formula, symmetry, case, theory, remark, average volume per atom [Å3/atom]
ordered CsHgBrI1.5Cl0.5, "Pm, no. 6", +0.8% uniaxial strain along [001], DFT-HSE06, doubtful: it relaxed to a cell whose proportions differ from the given one's by over 8%, 49